Calculated properties

Task: estimate the HSE06 result for TaOI2 (C2/m).
Answer: computed band-gap energy 1.68 eV

Task: estimate the HSE06 result for Hf2GeSiO8 (No. 119).
Answer: computed band-gap energy 6.87 eV

Task: estimate the r2SCAN result for BaYPt4 (No. 216).
Answer: magnetic moment 0.00 μB per atom

Task: estimate the HSE06 result for rock-salt BaS.
Answer: computed direct gap E_g^dir 3.27 eV, computed SOC-corrected band gap 3.08 eV, volumetric mass density 4.27 g cm⁻³ and energy relative to competing phases -324 meV atom⁻¹
Experiment gives it a smallest direct gap of 3.94 eV (NaCl structure, 2 K, at X), a band gap of 3.8 eV (rock salt) and a density of 4.3 g/cm³ (cubic, 293 K).

Task: estimate the HSE06 result for Tl2TiO3 (Pnma).
Answer: average volume per atom 20.0 Å³/atom

Task: estimate the r2SCAN result for ZnSi7P2 (No. 119).
Answer: ΔE_f -0.13 eV per atom

Q: What does HSE06 give for Li3Cd28VSe32 (No. 160)?
A: The computed band-gap energy is 1.35 eV.

Q: What does r2SCAN give for CsHfReN4 (No. 166)?
A: The K_0 is 37 GPa.

Task: estimate the r2SCAN result for TiNb10VB24 (No. 187).
Answer: magnetic moment 0.00 μB per atom

Q: What does r2SCAN+U give for AlTi14NbO32 (I-4m2) (no spin)?
A: The average volume per atom is 11.5 Å³/atom.

Task: estimate the HSE06 result for BaCa6O(PO4)4 (R-3m).
Answer: computed band-gap energy 6.07 eV

Q: What does r2SCAN give for Pd8Sn16H (Immm)?
A: The ΔE_f is -0.27 eV per atom.

Task: estimate the r2SCAN result for the (001) K3Na3Be4Zn2P6 surface (No. 12).
Answer: surface energy γ 0.60 J/m2

Q: What does r2SCAN give for CuTi15C6N10 (Im-3m) (no spin)?
A: The ΔE_f is -1.45 eV per atom.

Q: What does r2SCAN give for the (001) Zr2Pt7Au surface (No. 12)?
A: The work function is 5.16 eV.

Q: What does r2SCAN give for an interstitial O atom in Ti3NbAl2 (No. 164)?
A: The binding energy (BE) of one additional O atom is 4.33 eV and the lattice volume expansion due to a single oxygen interstitial is 6.0 Å3.

Q: What does r2SCAN give for Pt3Au (P-3m1)?
A: The ΔE_f is 0.01 eV per atom.

Q: What does r2SCAN+rVV10 give for MgZn3Se4 (No. 121)?
A: The computed band-gap energy is 2.19 eV.

Task: estimate the r2SCAN result for Na2BaCuGaSi3 (No. 31).
Answer: energy relative to competing phases 65 meV atom⁻¹, E_coh 3.32 eV per atom and density of states at the Fermi level 0.07 per eV per atom

Q: What does r2SCAN give for Na2Li9MgV11SiO36 (No. 1)?
A: The magnetic moment is 0.00 μB per atom.

Q: What does r2SCAN, against HSE06's band edges give for an interstitial H atom in CdZnTe2 (No. 160)?
A: The position of the defect's donor level below E_CBM is 0.65 eV, the acceptor level above the VBM is 0.98 eV, the ionisation energy of the defect's deepest level with respect to the closer band edge is 0.65 eV and the formation energy of interstitial H⁺ with the Fermi level at the valence band maximum is 1.08 eV.

Task: estimate the r2SCAN+rVV10 result for Cs2Ca2BiSb (No. 11).
Answer: ΔE_f -0.92 eV per atom

Task: estimate the r2SCAN result for Sr5GdYAl(BO3)6 (P1).
Answer: K_0 73 GPa

Task: estimate the r2SCAN result for Pd2ZnAl (I4/mmm).
Answer: magnetic moment 0.00 μB per atom